{"formula": "Mg2Ga2S5", "case": "sheet, two layers, parallel, S over a deeper S", "xc": "HSE06+D3", "ionization potential (IP) [eV]": 6.10}
{"formula": "SnHgSe2", "case": "sheet, two layers, turned 180°, Se over Sn", "xc": "EV93", "remark": "doubtful", "ionization potential (IP) [eV]": 3.65}
{"formula": "Sb2S2Te", "case": "sheet, two layers, turned 180°, S over S", "xc": "HSE06+D3", "ionization potential (IP) [eV]": 6.13}
{"formula": "SiP", "case": "two-dimensional structure, bilayer, 180° twist, P above a hollow site", "xc": "rVV10", "ionization potential (IP) [eV]": 5.53}
{"formula": "LuOBr", "case": "two-dimensional structure", "xc": "vdW-DF-C09", "ionization potential (IP) [eV]": 7.05}
{"formula": "PbZnSeTe", "case": "sheet, two layers, turned 180°, Se over Te", "xc": "r2SCAN+D3(BJ)", "remark": "doubtful", "ionization potential (IP) [eV]": 5.60}
{"formula": "PbAt2", "case": "two-dimensional structure, bilayer, 0° twist, At over deeper-lying At", "xc": "rVV10", "ionization potential (IP) [eV]": 5.88}
{"formula": "CrSCl", "case": "two-dimensional structure, two monolayers in the same orientation, chlorine above chromium", "xc": "TM", "remark": "doubtful", "ionization potential (IP) [eV]": 6.58}